Calculated properties

When fluorine substituting for oxygen in amorphous InGaZnO4 with a low density of 4.75 g/cm³ (O site, original bond lengths 1.80 Å (Ga), 1.91 Å (Zn), 2.10 Å (Zn)) is calculated with HISS (remark: a learned potential made the glass; not checked against measurements; one site in one model), the Fermi level, counted upwards from the conduction band minimum, at which the ion takes two electrons and parts into a neutral O vacancy and a distant ion (charge +1) is -0.19 eV.